DFT results

Compound & Space group & Case & Theory & Remark & Result \\
\hline
HfZr₂N & Immm, #71 & neutral Oᵢ, 36-atom host supercell, chemical potentials taken from the elemental phases & hybrid DFT (HSE06) & doubtful: it includes the strain energy of another functional's geometry & formation energy -5.08 eV \\
ZnAl₃ & C2/m, #12 & - & DFT (PBEsol) & - & density of states within about 0.4 eV of the Fermi level 0.376 states/eV per atom \\
Ni3P & Cmcm & (001) surface, 9.9 Å film & OFR2 & - & density of states within about 0.2 eV of the Fermi level 0.619 states/eV per atom \\
CaLa₂Ru & C2/m, #12 & (100) surface plane, 12.6 Å slab & HSE12 & - & work function 2.66 eV \\
Hf₄TiV₂N₇ & R3m, #160 & Nb(Hf) (site 4 of 4), dopant: Nb, 8.33% & DFT (r2SCAN) & doubtful: the cells may differ in a second way, such as a distortion that only some of them made, so their differences needn't come from the stated change & density of states within about 0.4 eV of the Fermi level 0.395 states/eV per atom; spin polarisation near the Fermi level 21.05 %; net spin moment of the cell 7.418 μB; largest spin moment on one atom 1.766 μB \\
CdSnAsSb & I2₁2₁2₁, #24 & - & DFT (PBEsol) & - & bulk modulus 48 GPa \\
CuBC4N4 & P-43m & Hf substituting for Cu, 1 in 4 & PBE0 & - & calculated widest gap near the Fermi level 2.708 eV; calculated gap between filled and empty levels 0.000 eV; net spin moment of the cell 1 μB; largest spin moment on one atom 0.263 μB \\
Fe2Ir3 & R-3m & (10-11) surface, 6.9 Å film & DFT (PBEsol) & - & work function 4.96 eV \\
CaPd6Sn6 & C2/m & - & mBEEF & - & density of states within about 0.4 eV of the Fermi level 0.405 states/eV per atom \\
HfCrCo & Amm2, #38 & Mn(Co) (next to 2 Co, 4 Cr and 6 Hf), 1 out of 12 & r2SCAN+rVV10 & doubtful: it includes the strain energy of another functional's geometry & substitution energy 0.29 eV \\
HfTiNi₄ & F-43m, #216 & neutral Hf(Ti), 24-site supercell & DFT (LDA) & - & density of states within about 0.4 eV of the Fermi level 1.012 states/eV per atom \\
RuB2 & Pmmn & Sb substituting for Ru, 1 in 8 & BEEF-vdW & doubtful: it includes the strain energy of another functional's geometry & substitution energy 6.38 eV \\
Heusler HfPd₂Sn & Fm-3m, #225 & (110) surface plane, 9.2 Å slab & HISS & - & calculated band gap 0.00 eV \\
ZrTi₂Sn₂S₁₀ & C2/m, #12 & 2D form, layer number N = 1 & HSE06+D3(BJ) & - & calculated band gap 1.40 eV \\
Ca₂Ni₂Zn & Immm, #71 & (100) surface plane, 8.2 Å slab & hybrid DFT (HSE06) & - & density of states within about 0.2 eV of the Fermi level 0.427 states/eV per atom \\
In₅Ge & Cmmm, #65 & (100) surface plane, 10.6 Å slab & BEEF-vdW & doubtful: it includes the strain energy of another functional's geometry & surface energy 0.28 J/m2 \\